Calculations on BaSr2Ca2F10 (I4/mmm) with r2SCAN meta-GGA yield a mean Bader atomic volume of barium of 23.1 Å³, a mean Bader atomic volume of strontium of 16.1 Å³, a mean Bader atomic volume of calcium of 12.0 Å³ and a mean Bader atomic volume of fluorine of 15.4 Å³.